Simulation summary

We ran optB86b-vdW on Si-site Nb (site 2 of 2) in α-Si<sub>3</sub>N<sub>4</sub> in P31c (substitution level 1/24) (remark: doubtful: differences from other cells or methods may come from unequal k-meshes, smearings or other settings) and found that its largest local magnetic moment (spin contribution) is 0.725 μB. When Mg-site Cd in In<sub>3</sub>CuIr<sub>2</sub>Mg<sub>3</sub> in P-62m (substitution level 1/9) is calculated with TM (remark: doubtful: it includes the strain energy of another functional's geometry), the ΔE<sub>sub</sub> is 0.57 eV. When PbClBr(110) in Pnma (thickness t = 5.9 Å) is calculated with BLYP, the E<sub>vac</sub> − E<sub>VBM</sub> is 6.47 eV. When the (110) surface of Ru4Ni in Immm (8.6 Å film) is calculated with SOGGA, the density of states within about 0.2 eV of the Fermi energy is 1.424 states/eV per atom.